Task: estimate the r2SCAN+rVV10 result for monoclinic VOBrCl [C2, #5].
Answer: electron effective mass m* 2.12 m_0

Task: estimate the phonons alone in r2SCAN, at 300 K result for tetragonal Cu2CaSi2 [I4/mmm, #139].
Answer: r2SCAN electron mean free path at 300 K 14.8 nm

Q: What does PET-OMAD, anharmonic (SCPH) (on a structure that the potential relaxed and DFT didn't) give for tetragonal Cd4LiP3 [I-4m2, #119] (temperature: 300)?
A: The lowest static phonon frequency in the supercell at 300 K (SCPH, machine-learned potential) is 13 cm^-1, the SCPH static frequency of the lowest cell-doubling phonon at 300 K with an MLIP is 14 cm^-1, the static frequency of the lowest-lying zone-centre optic mode, provided it is polar, at 300 K by SCPH with a machine-learning interatomic potential is 32 cm^-1, the degree of anharmonicity σ at 300 K from SCPH with a machine-learning potential is 0.37, the SCPH phonon free energy at 300 K using a machine learning interatomic potential is -37.4 meV/atom and the temperature above which the structure is dynamically stable by SCPH with a machine-learning interatomic potential is 0.0 K.

Q: What does r2SCAN with independent particles and HSE06's gap, where absorption reaches 1 per μm give for trigonal Be2CaP2 [P-3m1, #164] (remark: by direct transitions alone, 1.18 eV above the indirect gap)?
A: The E(α = 1 μm⁻¹) is 2.56 eV.